Calculated properties

rev-vdW-DF2 run on SiClI adsorbed on Si-terminated TiSi(210) (axes b < c < a) finished: shortest bond from adsorbate Cl to surface Ti = 2.55 Å, shortest bond from adsorbate Si to surface Ti = 2.44 Å, shortest bond from adsorbate Si to surface Si = 2.81 Å, shortest bond from adsorbate I to surface Ti = 2.91 Å, Cl-Si bond length within the adsorbate = 2.25 Å, Si-I bond length within the adsorbate = 2.67 Å
rev-vdW-DF2 run on WCl₆ adsorbed at the bare (100) facet of TiN, adsorbed without dissociation, 0.86/nm² (remark: at best metastable, as a reacted form is lower in r2SCAN+rVV10) finished: shortest bond from adsorbate Cl to surface Ti = 2.51 Å
r2SCAN+rVV10 run on HfCl4 adsorbed on bare anatase TiO2(001), coverage 0.78 per nm², intact (remark: the real surface's reconstruction is left out; a bond of the surface opens) finished: shortest bond from adsorbate Cl to surface Ti = 2.34 Å, shortest bond from adsorbate Hf to surface O = 1.98 Å, largest change in Hf-Cl bond length on adsorption = 0.352 Å
rev-vdW-DF2 run on SiCl₃ surface species on C54-TiSi₂(131) with Si and Ti in the outermost layer (axis lengths a < b < c) (remark: some starts fell apart, so it may be short-lived) finished: shortest bond from adsorbate Cl to surface Ti = 2.41 Å, shortest bond from adsorbate Si to surface Ti = 2.56 Å, shortest bond from adsorbate Si to surface Si = 2.83 Å, longest Cl-Si bond length within the adsorbate = 2.37 Å
r2SCAN+rVV10 run on BCl₃ on clean Ti(0001), adsorbed without dissociation, 0.84/nm² (remark: the slab's magnetism is unchecked; the slab's magnetism is probably much exaggerated; at best metastable, as a reacted form is lower in r2SCAN+rVV10) finished: shortest bond from adsorbate Cl to surface Ti = 2.50 Å, shortest bond from adsorbate B to surface Ti = 2.49 Å, largest change in B-Cl bond length on adsorption = 0.144 Å